DFT results

[r²SCAN+D3(BJ)] ordered MoS₁.₂₅Te₀.₇₅ in P3m1, neutral Te-site vacancy (site 1 of 3), simulation box of 36 atoms: total magnetization of the cell = 0.084 μ_B, maximum atom-resolved spin moment = 0.021 μ_B